Computed values

We ran GFN1-xTB (tight binding) on ordered W₀.₅Mo₀.₅S₂ (Cm) ((100) biaxial strain, ε = -3.6%) and found that its volume is 16.2 Å³ per atom. When Zn₇SSe₆ (Imm2) is calculated with Stillinger-Weber (force field), the volume is 22.4 Å³ per atom. When CO₂ (carbon dioxide) (P6₂22) (at 3 GPa) is calculated with DFT-r2SCAN, the calculated smallest direct gap is 7.312 eV. We ran PBE+U on Mn₂Ga₄O₉ (Pbam) and found that its net magnetic moment is 0.53 μB per atom. We ran PW91 on SnPbSe₂ (P4/mmm) and found that its volume is 28.9 Å³ per atom. When TaSiC₂ (P3m1) is calculated with SevenNet-0 (machine-learned potential) (remark: without LO-TO splitting), the highest zone-center phonon frequency is 783 cm⁻¹. When CoPtSi₂ (Pm) (at 12 GPa) is calculated with DFT-PBEsol, the calculated band gap is 0.00 eV. When GeMoN₂F₄ (Amm2) is calculated with PBE+D3(BJ) (remark: doubtful), the hole mass (harmonic mean over directions) is 2.966 m_e. When KNa₃MnO₄ (P1̄) is calculated with PBE+U, the net magnetic moment is 0.33 μB per atom. When Ti₄C₃Si (P6₃/mmc) is calculated with PET-MAD-S 1.6 (machine-learned potential) (remark: without LO-TO splitting), the highest zone-center phonon frequency is 668 cm⁻¹. When HfTi₂WO₈ (Imm2) is calculated with WC, the net magnetic moment is 0.16 μB per atom. We ran DFT (LDA) on ordered Ba₀.₅Ca₀.₅ZrO₃ (P4/mmm) and found that its volume is 13.9 Å³ per atom. When Sr2ZrSnO6 (I4/m) (-1.6% biaxial strain in the (100) plane) is calculated with MACE-MPA-0 (machine-learned potential), the volume is 13.8 Å³ per atom. We ran DFT-PBEsol on In₂Ga₂Al₃As₇ (I4̄m2) (with the lattice vectors of In₂Ga₂Al₃P₇) (remark: doubtful) and found that its mean electron effective mass is 0.31 electron masses. We ran SevenNet-0 (machine-learned potential) on MgHfTiO₅ (Amm2) and found that its bulk modulus is 149 GPa. When ordered HfS₁.₅Te₀.₅ (Ima2) is calculated with MACE-MPA-0 (machine-learned potential) (remark: without LO-TO splitting), the highest zone-center phonon frequency is 308 cm⁻¹.